Computed values

With DFT-r2SCAN, we obtain for hexagonal WCoP2 (space group P6_3/mmc, no. 194) (remark: without LO-TO splitting) a highest Γ-point phonon frequency of 398 cm^-1.

With DFT-r2SCAN, we obtain for SrHfGe2O7 (space group C2) (remark: without LO-TO splitting) a highest Γ-point phonon frequency of 878 cm^-1.

Calculations on MnSc2HfS6 (space group R3) with DFT-r2SCAN (remark: without LO-TO splitting) yield a highest Γ-point phonon frequency of 358 cm^-1.

With r²SCAN+U, we obtain for FeAlF6 (space group R-3) (remark: without LO-TO splitting) a highest Γ-point phonon frequency of 668 cm^-1.

Calculations on monoclinic BiTeSe3 (space group P2_1/m, no. 11) with r²SCAN+rVV10 (remark: has imaginary modes; without LO-TO splitting) yield a highest Γ-point phonon frequency of 240 cm^-1.

With DFT-r2SCAN, we obtain for tetragonal BaPr2PdO5 (space group P4/mbm, no. 127) (remark: without LO-TO splitting) a highest Γ-point phonon frequency of 683 cm^-1.

Calculations on Tutton salt Cs2Mn(SO4)2·6H2O with r²SCAN+U (remark: without LO-TO splitting) yield a highest Γ-point phonon frequency of 3487 cm^-1.

Calculations on monoclinic AgZnF4 (space group P2_1/c, no. 14) with DFT-r2SCAN (remark: without LO-TO splitting) yield a highest Γ-point phonon frequency of 501 cm^-1.

With DFT-r2SCAN, we obtain for zinc-blende BeS (remark: without LO-TO splitting) a highest Γ-point phonon frequency of 564 cm^-1.

With DFT-r2SCAN, we obtain for rhombohedral ThNF (space group R-3m, no. 166) (remark: without LO-TO splitting) a highest Γ-point phonon frequency of 560 cm^-1.

With DFT-r2SCAN, we obtain for cubic ordered Mg0.75Zn0.25O (space group P-43m, no. 215) (remark: without LO-TO splitting) a highest Γ-point phonon frequency of 547 cm^-1.

Calculations on tetragonal BaLa2Sc2O7 (space group P4_2/mnm, no. 136) with DFT-r2SCAN (remark: without LO-TO splitting) yield a highest Γ-point phonon frequency of 706 cm^-1.

With DFT-r2SCAN, we obtain for tetragonal MgZrNi2Sb2 (space group I-42d, no. 122) (remark: without LO-TO splitting) a highest Γ-point phonon frequency of 259 cm^-1.

With DFT-r2SCAN, we obtain for monoclinic Sr2TmTaO6 (space group P2_1/c, no. 14) (remark: without LO-TO splitting) a highest Γ-point phonon frequency of 814 cm^-1.

Calculations on tetragonal Zr2Co2In (space group P4/mbm, no. 127) with DFT-r2SCAN (remark: without LO-TO splitting) yield a highest Γ-point phonon frequency of 261 cm^-1.

With DFT-r2SCAN, we obtain for hexagonal NdPO4 (space group P6_222, no. 180) (remark: without LO-TO splitting) a highest Γ-point phonon frequency of 1105 cm^-1.

Calculations on cubic perovskite LaCrO3 with r²SCAN+U (remark: without LO-TO splitting) yield a highest Γ-point phonon frequency of 641 cm^-1.

With DFT-r2SCAN, we obtain for triclinic MgAl2(PO4)2(OH)2·8H2O (space group P-1, no. 2) (remark: without LO-TO splitting) a highest Γ-point phonon frequency of 3741 cm^-1.

With r²SCAN+U, we obtain for SrNi4O8 (space group R-3m) (remark: without LO-TO splitting) a highest Γ-point phonon frequency of 653 cm^-1.

With r²SCAN+U+rVV10, we obtain for monoclinic Fe(NH3)2C2O4 (space group C2/c, no. 15) (remark: without LO-TO splitting) a highest Γ-point phonon frequency of 3488 cm^-1.

Calculations on rhombohedral Ba2MgC6O6N6 (space group R-3, no. 148) with DFT-r2SCAN (remark: without LO-TO splitting) yield a highest Γ-point phonon frequency of 1569 cm^-1.

Calculations on orthorhombic BaInP (space group Pnma, no. 62) with r²SCAN+rVV10 (remark: without LO-TO splitting) yield a highest Γ-point phonon frequency of 305 cm^-1.

Calculations on orthorhombic Mn2Fe3Al3 (space group Immm, no. 71) with DFT-r2SCAN (remark: without LO-TO splitting) yield a highest Γ-point phonon frequency of 393 cm^-1.

Calculations on monoclinic AgZrVO5 (space group C2/c, no. 15) with DFT-r2SCAN (remark: has imaginary modes; without LO-TO splitting) yield a highest Γ-point phonon frequency of 915 cm^-1.